First-principles data

Within PBEsol ΔSCF on r²SCAN geometries, C on P's site next to a vacancy of P in zinc-blende InP (F-43m) (charge +2, atom: P with 4 In at 2.49 to 2.61 Å, 4.2 Å from the defect) (remark: such values missed their lab check, which had only other elements; one k-point can split like atoms by about 0.3 eV) is found to have a core-level P 2p binding-energy shift (relative to the perfect crystal) of 0.58 eV.